First-principles data

HISS run on Sc₆SbAs₃S₂ [P1̄], W atom occupying a Sc lattice site (next to 3 As, 2 S and 1 Sb), 1 in 18 finished: density of states within about 0.4 eV of the Fermi level = 0.230 states/eV per atom
GGA-PBEsol run on Mg₄ZnSn₃ [P4/mmm], (110) surface plane, 6.8 Å film finished: surface energy = 0.6 J/m2
r²SCAN run on SiGeS4 [P21] (remark: doubtful: it includes the strain energy of another functional's geometry) finished: formation energy = -0.6 eV/atom
PET-OMat-S (machine-learned potential) run on SnSb2Te4 [R-3m], Bi substituting for Sn, 1 in 4 (remark: doubtful: it includes the strain energy of another functional's geometry) finished: substitution energy = 0.5 eV
DFT-LDA run on PdAuSnSb [P3m1], (112̄0) surface plane, 6.3 Å film finished: work function = 4.8 eV
HSE run on Ru₃PdAl₄ [Pmmm], neutral Al vacancy defect (next to 6 Al, 2 Pd and 6 Ru), 32-atom cell, from the pure elements (remark: doubtful: it includes the strain energy of another functional's geometry) finished: formation energy = 5.3 eV
TASK run on MgLa₃Y₂ [P4/mmm] finished: calculated band gap = 0.0 eV
HSE run on La₂Ir₂Au [P2/m] finished: density of states within about 0.4 eV of the Fermi level = 0.461 states/eV per atom
r²SCAN run on Zn3WN4 [Pmn21], V substituting for W, 1 in 4 finished: lattice constant a = 6.478 Å, lattice constant b = 5.608 Å, lattice constant c = 5.294 Å, mean distance from the doped site to its 4 nearest neighbours = 1.817 Å, change in volume per atom = -1.303 %
HSE run on ordered Ga₀.₅Al₀.₅As₀.₅Sb₀.₅ [Pmm2], (010) surface plane, 18.8 Å film finished: mean distance to the nearest neighbour = 2.530 Å, distance between the film's outermost nuclei = 17.55 Å, shortest distance between two atoms = 2.426 Å
r²SCAN run on BaLaNi₂As₂ [P3̄m1] finished: density of states within about 0.4 eV of the Fermi level = 0.606 states/eV per atom
r2SCAN+rVV10 run on MnRhCoZn [F-43m], neutral Co-on-Mn antisite, 32-atom cell, from the pure elements finished: formation energy = -0.1 eV
HSE run on MgCuSb [Cmc2₁], Bi atom occupying a Sb lattice site, 1 in 8 finished: substitution energy = 0.6 eV
PET-MAD-S 1.6 (machine-learned potential) run on Tl₂ZnF₄ [I4/mmm] finished: volume = 17 Å³/atom
GGA-PBEsol run on ordered Sn₀.₅Ge₀.₅Bi₂Te₄, Sb atom occupying a Bi lattice site (site 1 of 2) in a sheet, 25% Sb finished: ionization potential = 4.9 eV
HLE17 run on Cs₂NpBr₆ [Fm3̄m], K atom occupying a Cs lattice site, 1 in 8 (remark: doubtful: the cells may be in different spin or electronic states, so their differences needn't come from the stated change) finished: net spin moment of the cell = 12 μB, largest spin moment on one atom = 3.443 μB
GGA-PBEsol run on BaCa3Ge2 [Pmc21], (010) surface, 9.0 Å film finished: ionization potential = 2.8 eV
DFT-LDA run on ordered Sn₀.₂₅Ge₀.₇₅ [R3m], (112̄0) surface plane, 4.2 Å film, hydrogen-capped finished: electron affinity = 3.3 eV
GGA-PBEsol run on HfV₅Nb₂Co₄ [I4/mmm] finished: magnetic moment = 0.4 μB/atom
PET-OMAD-S (machine-learned potential) run on Au6Ag5Cu [Immm] finished: bulk modulus = 140 GPa
HSE run on AuIn2 [Fm-3m] (remark: doubtful) finished: density of states within about 0.4 eV of the Fermi level = 0.248 states/eV per atom
r²SCAN run on Mo5Cr4 [I4/mmm] finished: lattice constant a = 9.068 Å, lattice constant c = 3.038 Å
r²SCAN run on ordered AlP₀.₈₇₅As₀.₁₂₅ [Amm2], neutral Al vacancy defect (site 5 of 6), 32-atom cell, from the pure elements (remark: doubtful: the cell, or its vacuum, may be too small for this result) finished: formation energy = 4.7 eV
TM run on ZrIr2Pd [P4/mmm] finished: density of states within about 0.4 eV of the Fermi level = 0.686 states/eV per atom
GGA-PBEsol run on ordered Hf₀.₅Zr₀.₅N [P6̄m2], (112̄0) surface plane, 9.4 Å film finished: density of states within about 0.2 eV of the Fermi level = 0.516 states/eV per atom
BEEF-vdW run on Mn2CoAl [P4mm], (110) surface, 8.0 Å film (remark: doubtful: it includes the strain energy of another functional's geometry) finished: surface energy = 1.9 J/m2
GGA-PBEsol run on Mo2SSe2Te [Cm], sheet, 1 layer finished: calculated band gap = 1.4 eV
r²SCAN run on half-Heusler TaCoSn, (110) surface plane, 4.2 Å film finished: surface energy = 2.2 J/m2
HSE run on La₃FeAl₃Si₂ [P6̄2m] finished: density of states within about 0.2 eV of the Fermi level = 0.381 states/eV per atom
r²SCAN run on Sc2Hf2Co3 [R-3m], Zr substituting for Sc, 1 in 8 finished: lattice constant a = 4.406 Å, lattice constant c = 21.12 Å, mean distance from the doped site to its 7 nearest neighbours = 2.674 Å, change in volume per atom = 0.440 %
r2SCAN+D3(BJ) run on TaMo₂WS₈ [Imm2] finished: density of states within about 0.4 eV of the Fermi level = 0.229 states/eV per atom, energy of mixing from TaMoS4 and MoWS4 in the P-6m2 structure = -0.265 meV/atom
r²SCAN run on PdGeBi [C2/m], (100) surface, 8.8 Å film finished: surface energy = 0.5 J/m2